Computed values

With PBEsol, we obtain for a (001)-oriented film of scandium zirconium nitride (Sc2ZrN3) (~10 Å thick ({110} of the parent cubic lattice), outermost Sc replaced by Y) a work function of 2.85 eV.

With r2SCAN, we obtain for the (110) surface of Sc2NiAg [P4/mmm] (6.7 Å film) a work function of 3.42 eV.

With PBEsol, we obtain for a sheet of CoTeS (remark: doubtful) a work function of 4.27 eV.

Calculations on the (101) face of Zr5RuFe4 intermetallic [P4/mmm, tetragonal] (12.4 Å thick film) with HSE06 (remark: doubtful) yield a work function of 3.68 eV.